Computed values

DFT-r2SCAN predicts that a neutral Na vacancy (site 1 of 2) in Na2ScAgCl6 [R3] (30-atom cell) has a net magnetic moment of the simulation cell (spin only) of 1 μ_B and a max. atomic spin moment ms of 0.191 μ_B.
LDA+U gives a neutral V_{Mn} center in trigonal Mg3MnN3 [P3, No. 143] (42-atom cell) a net magnetic moment of the simulation cell (spin only) of 2.931 μ_B and a max. atomic spin moment ms of 2.568 μ_B.
DFT-PBEsol gives a neutral N_{i} center in orthorhombic Sc3InAl2N6 [Pmmm, No. 47] (48-atom cell) a net magnetic moment of the simulation cell (spin only) of 1 μ_B and a max. atomic spin moment ms of 0.175 μ_B.
DFT (LDA) predicts that an Ag_{Mg} center in antifluorite Mg2Ge [Fm-3m, No. 225] (1 in 16) (remark: doubtful) has a net magnetic moment of the simulation cell (spin only) of 0.473 μ_B and a max. atomic spin moment ms of 0.081 μ_B.
optB88-vdW predicts that Au substituting for Al in Mn2CoAl [F-43m] (1 in 8) (remark: doubtful: the moment doesn't fit the electron count, so bands are partly filled on this k-mesh) has a net magnetic moment of the simulation cell (spin only) of 53.81 μ_B and a max. atomic spin moment ms of 2.931 μ_B.
TM gives an As_{Se} center (next to 2 Ac, 3 Rb and 1 Y) in monoclinic Rb2AcYSe4 [P2/m, No. 10] (1 in 16) a net magnetic moment of the simulation cell (spin only) of 1 μ_B and a max. atomic spin moment ms of 0.312 μ_B.
DFT-r2SCAN gives a neutral H_{i} center in rhombohedral NaLa2FeO6 [R-3, No. 148] (30-atom cell) a net magnetic moment of the simulation cell (spin only) of 8 μ_B and a max. atomic spin moment ms of 2.426 μ_B.
DFT (LDA) gives an Ag_{Zn} center (next to 4 S) in orthorhombic Zn6S5Se [C222, No. 21] (1 in 12) (remark: doubtful) a net magnetic moment of the simulation cell (spin only) of 0.132 μ_B and a max. atomic spin moment ms of 0.024 μ_B.
r2SCAN+D4 predicts that a neutral Ga vacancy (site 2 of 2) in Zn3Ga2Se6 [R3] (44-atom cell) (remark: doubtful: the moment doesn't fit the electron count, so bands are partly filled on this k-mesh) has a net magnetic moment of the simulation cell (spin only) of 1.493 μ_B and a max. atomic spin moment ms of 0.289 μ_B.
DFT-PBEsol predicts that an Al_{Hg} center in triclinic CuHgF5 [P-1, No. 2] (1 in 4) has a net magnetic moment of the simulation cell (spin only) of 1 μ_B and a max. atomic spin moment ms of 0.949 μ_B.
r2SCAN+D3(BJ) predicts that As substituting for S in Be2SSe [P-4m2] (6.25% As) has a net magnetic moment of the simulation cell (spin only) of 1 μ_B and a max. atomic spin moment ms of 0.266 μ_B.
DFT-PBEsol gives a neutral Cd vacancy (site 1 of 2) in Mg3Cd3Zn2O8 [Amm2] (32-atom cell) (remark: doubtful) a net magnetic moment of the simulation cell (spin only) of 0.341 μ_B and a max. atomic spin moment ms of 0.035 μ_B.